Computed values

Rb2NaRhF6(110) slab (space group Fm-3m, cubic), thickness t = 12.0 Å; N12; conduction band minimum below the vacuum level: 3.4 eV
AgNiO2, (100) slab, ~10 Å thick, indexed on the ordered crystal's axes, outermost O replaced by S; DFT-r2SCAN (remark: doubtful); conduction band minimum below the vacuum level: 5.1 eV
Mn2CuAs2O8(001) slab (space group P-1, triclinic), thickness t = 6.2 Å; r2SCAN+rVV10; conduction band minimum below the vacuum level: 5.8 eV
RbMgCrF6 (space group P312), (11-20) surface, 7.8 Å film; DFT-PBEsol; conduction band minimum below the vacuum level: 4.6 eV
FrTlCl3, (110) slab, roughly 8 Å in thickness, outermost Cl sites occupied by I; DFT-HSE06; conduction band minimum below the vacuum level: 4.7 eV
Ga3Al2P3Sb2(11-20) slab (space group R3m, rhombohedral), thickness t = 8.1 Å; DFT-r2SCAN; conduction band minimum below the vacuum level: 4.0 eV
In2Ga2Se3Te (space group Pm, monoclinic), freestanding sheet, 2-layer slab; HSE06+D3 (remark: doubtful); conduction band minimum below the vacuum level: 4.2 eV
Mg2NF(001) slab (space group I4_1/amd, tetragonal), thickness t = 10.0 Å; DFT-r2SCAN; conduction band minimum below the vacuum level: 1.8 eV
SrIn2P2 (space group R-3m), (11-20) surface, 4.1 Å film; DFT-PBEsol; conduction band minimum below the vacuum level: 2.7 eV
Hf2SnS4Se2 (space group Cm), sheet, 1 layer; sX-LDA (remark: doubtful); conduction band minimum below the vacuum level: 5.6 eV
RaBe2P2(100) slab (space group I4/mmm, tetragonal), thickness t = 11.3 Å; BEEF-vdW; conduction band minimum below the vacuum level: 3.6 eV
KAuBr3, (100) film, about 11 Å thick (on the ordered crystal's own axes); DFT-PBEsol; conduction band minimum below the vacuum level: 5.0 eV
In2AlAs3 (space group P63mc), (10-10) surface, 3.6 Å film; HISS; conduction band minimum below the vacuum level: 3.2 eV
InAl3P4(010) slab (space group Cm, monoclinic), thickness t = 9.8 Å; mBEEF; conduction band minimum below the vacuum level: 3.9 eV
Cs2CdGeTe4(100) slab (space group I-42m, tetragonal), thickness t = 13.5 Å; DFT-HSE06; conduction band minimum below the vacuum level: 3.7 eV
In4GaP4Sb(100) slab (space group Imm2, orthorhombic), thickness t = 6.3 Å; HSE12s+SOC; conduction band minimum below the vacuum level: 4.5 eV
ScTlGeCl6, (11-20) slab, ~10 Å thick, indexed on the ordered crystal's axes, outermost Cl replaced by F; vdW-DF3-opt2; conduction band minimum below the vacuum level: 3.6 eV
HfZrS2Te2, sheet; LAK; conduction band minimum below the vacuum level: 4.8 eV
ScSbSe2Te (space group Cm, monoclinic), freestanding sheet, 2-layer slab; r2SCAN+rVV10 (remark: doubtful); conduction band minimum below the vacuum level: 4.5 eV
HfSn3S4Se4 (space group Cm), sheet, 1 layer; r2SCAN+D3(BJ); conduction band minimum below the vacuum level: 5.8 eV
K2CuCoH6, (11-20) slab, ~11 Å thick, indexed on the ordered crystal's axes, outermost H replaced by Br; DFT-HSE06; conduction band minimum below the vacuum level: 4.7 eV
La2Hf2O5Se2(101) slab (space group I4/mmm, tetragonal), thickness t = 8.0 Å; DFT-HSE06; conduction band minimum below the vacuum level: 1.7 eV
BaCoTaO5(010) slab (space group C2/c, monoclinic), thickness t = 9.5 Å; HSE03; conduction band minimum below the vacuum level: 3.8 eV
ScInSe2(11-20) slab (space group R-3m, rhombohedral), thickness t = 5.8 Å; DFT (LDA); conduction band minimum below the vacuum level: 4.1 eV
Si2Te2I (space group P-1, triclinic), freestanding sheet, 4-layer slab; HSE06+D3; conduction band minimum below the vacuum level: 3.2 eV
FrNaH2(100) slab (space group P4/nmm, tetragonal), thickness t = 18.0 Å; HISS; conduction band minimum below the vacuum level: 0.8 eV
CdCo2F6 (space group P-31m), (10-10) surface, 13.4 Å film; DFT-PBEsol; conduction band minimum below the vacuum level: 5.0 eV
Ag2SnTiS4 (space group Pmn21), (110) surface, 10.5 Å film; DFT-r2SCAN; conduction band minimum below the vacuum level: 4.1 eV
CrI3, freestanding sheet; DFT-PBEsol; conduction band minimum below the vacuum level: 4.4 eV
CrBO4 (space group I-4), (100) surface, 4.6 Å film; DFT-r2SCAN; conduction band minimum below the vacuum level: 6.7 eV
As2OS2 (space group P1, triclinic), freestanding sheet, 2-layer slab; r2SCAN-L; conduction band minimum below the vacuum level: 3.9 eV
CdHg2S3(100) slab (space group Cmc2_1, orthorhombic), thickness t = 6.2 Å; DFT-r2SCAN; conduction band minimum below the vacuum level: 4.0 eV